According to rev-vdW-DF2, a (10-10)-oriented Sc2InN3 surface (space group P-3m1, #164) (5.6-Å-thick slab) has an IP of 4.14 eV. At the DFT-LDA level, a (11-20) surface slab of Hg2Zn3S5 (≈8-Å-thick layer with the outermost S substituted by Te, indices in the ordered crystal's lattice basis) shows an IP of 5.59 eV.